{"formula": "ordered Ga0.875Al0.125As", "sg": "No. 216", "case": "Gd on the Ga site (Gd_Ga), ordered alloy, 24g, As×4 at 2.46 Å on average", "xc": "HSE06 hybrid DFT", "sole stable charge state [e]": 0.00}
{"formula": "ordered AlSb0.125As0.875", "sg": "No. 216", "case": "Sc on the Al site (Sc_Al), ordered alloy, 16e site, 4 As neighbours at a mean 2.48 Å", "xc": "HSE06 hybrid DFT", "sole stable charge state [e]": 0.00}
{"formula": "wurtzite CdSe", "sg": "No. 186", "case": "Ca on the Cd site (Ca_Cd)", "xc": "DD-RSH-CAM", "sole stable charge state [e]": 0.00}
{"formula": "galena (PbS)", "case": "Ar interstitial (Ar_i)", "xc": "HSE06 hybrid DFT", "remark": "a lower state may be missing; this method missed its lab check", "sole stable charge state [e]": 0.00}
{"formula": "ordered Mg0.125Zn0.875Se", "sg": "No. 216", "case": "Mn on the Mg site (Mn_Mg), ordered alloy", "xc": "HSE06 hybrid DFT", "remark": "this method missed its lab check", "sole stable charge state [e]": 0.00}
{"formula": "ordered Ga0.75Al0.25P", "sg": "No. 215", "case": "Pd interstitial (Pd_i), ordered alloy", "xc": "HSE06 hybrid DFT", "remark": "a lower state may be missing; a further charge may be stable; this method missed its lab check", "sole stable charge state [e]": 0.00}
{"formula": "Al4Sb3As", "sg": "P-43m", "case": "N on Sb's site, an ordered alloy", "xc": "HSE06 hybrid DFT", "sole stable charge state [e]": 0.00}
{"formula": "orthorhombic Sb2Se3", "sg": "No. 62", "case": "K interstitial (K_i)", "xc": "DD-RSH-CAM", "remark": "the carriers may be the host's own; a lower state may be missing; a further charge may be stable; this method missed its lab check", "sole stable charge state [e]": 1}
{"formula": "ordered Mg0.5Zn0.5Se", "sg": "No. 115", "case": "Ca on the Mg site (Ca_Mg), ordered alloy", "xc": "r2SCAN+rVV10 with HSE06 band edges", "sole stable charge state [e]": 0.00}
{"formula": "zinc-blende ZnS", "sg": "No. 216", "case": "O on the S site (O_S)", "xc": "r2SCAN with HSE06 band edges", "sole stable charge state [e]": 0.00}
{"formula": "ordered ZnSe0.25S0.75", "sg": "No. 215", "case": "Mg on the Zn site (Mg_Zn), ordered alloy", "xc": "r2SCAN with HSE06 band edges", "sole stable charge state [e]": 0.00}
{"formula": "ordered In0.25Al0.75As", "sg": "No. 215", "case": "Ga on the Al site (Ga_Al), ordered alloy", "xc": "DD-RSH-CAM", "sole stable charge state [e]": 0.00}